Computed values

| Formula | Space group | Theory | Remark | Mixing energy relative to Os and Ru in the P63/mmc structure [meV/atom] |
|---|---|---|---|---|
| OsRu | C2/m, No. 12 | PW91 | doubtful: it includes the strain energy of another functional's geometry | -7.453 |